Calculated properties

Silver-site cadmium (next to 6 Ag and 6 Pd) in Ag5 Pd4 (space group I4/mmm) (substituted fraction x = 1/15) was studied in DFT (LDA) (remark: doubtful: it includes the strain energy of another functional's geometry), where its substitution energy equals -0.81 eV. Within HISS, the (100) surface of NaAlSe2 (space group I4/mcm) (15.1 Å film) is found to have a calculated band gap of 3.75 eV. Within PBEsol+D3, P substituting for Te in In3SbTe2 (space group C2/m) (1 in 10) is found to have a density of states within about 0.4 eV of the Fermi level of 0.301 states/eV per atom. A neutral selenium-on-tellurium antisite (site 1 of 4) in Mo2 Se2 Te4 V1 (space group P3m1) (36-atom simulation cell) was studied in r2SCAN+rVV10 (remark: doubtful: the moment doesn't fit the electron count, so bands are partly filled on this k-mesh), where its net spin moment of the cell equals 4.153 μB and its largest spin moment on one atom equals 1.260 μB. Ni2 Se1 Te1 Y7 (space group Imm2) was studied in DFT-HSE06, where its calculated band gap equals 0.00 eV. Within DFT-r2SCAN, a neutral aluminum-on-platinum antisite in Al3 Ca2 Pt1 (space group P6$_{3}$/mmc) (36-atom simulation cell) is found to have a density of states within about 0.4 eV of the Fermi level of 0.323 states/eV per atom. A (11$\bar{2}$0) slab of C1 Ga6 Hf10 (space group P$\bar{3}$1m) (7.9-Å-thick slab) was studied in HISS, where its work function equals 4.56 eV. Within MS1, Nb4MnFe5Al2 (space group Amm2) is found to have a net magnetic moment of 0.72 μB/atom. A (11$\bar{2}$0) slab of K4 Sb2 Zn1 (space group R$\bar{3}$m) (11.9-Å-thick slab) was studied in HSE12, where its electron affinity equals 2.07 eV. As1 Ba2 Ge1 Pt6 (space group R$\bar{3}$m) was studied in DFT-HSE06 (remark: doubtful: it includes the strain energy of another functional's geometry), where its formation energy equals -0.81 eV/atom. Within MACE-MPA-0 (machine-learned potential), the (100) surface of Al2BAs3 (space group I-4m2) (7.5 Å film) is found to have a surface energy of 0.52 J/m2. Within DFT-r2SCAN, substitutional aluminum in epsilon-iron (substituted fraction x = 1/36) (remark: doubtful: the cells may be in different spin or electronic states, so their differences needn't come from the stated change) is found to have a net spin moment of the cell of 89.44 μB. A (100) slab of Al2 Ga1 Mg2 (space group P2/m) (13.0-Å-thick slab) was studied in r2SCAN+D3(BJ) (remark: doubtful: it includes the strain energy of another functional's geometry), where its surface energy equals 1.03 J/m2. WPt6Cu5 (space group Cmmm) was studied in DFT-r2SCAN, where its volume equals 13.9 Å³/atom. Within MACE-MPA-0 (machine-learned potential), Mn3Fe2Co (space group Cmm2) is found to have a volume of 11.0 Å³/atom. Within DFT-HSE06, a (001) slab of Hf1 Nb2 Sb1 (space group Cmcm) (3.6-Å-thick slab) is found to have a density of states within about 0.2 eV of the Fermi level of 0.894 states/eV per atom. As5 Sb3 Te6 (space group Pm) was studied in DFT-r2SCAN, where its volume equals 29.4 Å³/atom. Within DFT-HSE06, a (100) film of TiPd2Sn (about 8 Å thick ({110} on the underlying tetragonal axes), with Rh for the outermost Pd) is found to have a calculated band gap of 0.00 eV. A neutral vacant germanium site in Ge1 Ni6 Ti1 (space group P4/mmm) (32 atoms per supercell, pure elements as reference) was studied in MACE-MPA-0 (machine-learned potential), where its formation energy equals 2.42 eV. Within HSE06+BSE, an ultrathin sheet of BSe (boron monoselenide) (space group P$\bar{3}$m1) (layer number N = 1) is found to have a binding energy of the lowest direct exciton of 0.801 eV and an energy of the lowest bright exciton of 3.469 eV. Within DFT-HSE06, the (11-20) surface of BaZn2Al (space group R-3m) (8.8 Å film) is found to have a work function of 3.19 eV. Within GW (G0W0@PBE), Al4 As2 In1 Sb3 (space group Cm) is found to have a calculated band gap of 1.33 eV. Within HSEsol, a (010) slab of BiInO$_{3}$ (bismuth indate) (space group Pna2$_{1}$) (11.3-Å-thick slab) is found to have an ionization energy of 6.38 eV. A (010) slab of Al3 Co1 Cu2 Sc2 Zr1 (space group Amm2) (22.6-Å-thick slab) was studied in DFT (LDA), where its work function equals 3.51 eV. Within MS-PBEl, a neutral vacant carbon site in C1 Hf2 Sn1 (space group R$\bar{3}$m) (28 atoms per supercell, pure elements as reference) (remark: doubtful: it includes the strain energy of another functional's geometry) is found to have a formation energy of 3.05 eV. The (110) surface of La3Pt3P2 (space group Cmcm) (7.8 Å film) was studied in DFT-HSE06, where its calculated band gap equals 0.00 eV. A neutral vacant nickel site (site 3 of 3) in Co1 Ni2 Pt3 (space group C2/m) (36-atom simulation cell) was studied in BEEF-vdW, where its density of states within about 0.4 eV of the Fermi level equals 1.286 states/eV per atom, its spin polarisation near the Fermi level equals -45.33 % and its largest spin moment on one atom equals 1.996 μB. Within DFT-r2SCAN, calcium-site bismuth (site 1 of 2) in CaMoO$_{4}$ (calcium molybdate) (space group C2/m) (substituted fraction x = 1/4) is found to have a net spin moment of the cell of 1 μB and a largest spin moment on one atom of 0.396 μB. Germanium-site arsenic in Ge1 Sc2 Si1 V2 (space group P4mm) (substituted fraction x = 1/4) was studied in SevenNet-l3i5 (machine-learned potential), where its substitution energy equals -0.71 eV. Within r2SCAN+rVV10, calcium-site strontium in orthorhombic calcium titanate (space group Pnma) (substituted fraction x = 1/8) (remark: doubtful: it includes the strain energy of another functional's geometry) is found to have a substitution energy of 0.20 eV. Al1 Mn3 Te6 (space group P1) was studied in PBEsol+DMFT, where its largest lasting moment of a d shell in the paramagnet equals 3.517 μB and its largest instantaneous moment of a d shell equals 3.676 μB. Li substituting for Cu in Ti5CuSb2 (space group C2/c) (1 in 4) was studied in r2SCAN+rVV10, where its density of states within about 0.4 eV of the Fermi level equals 1.054 states/eV per atom.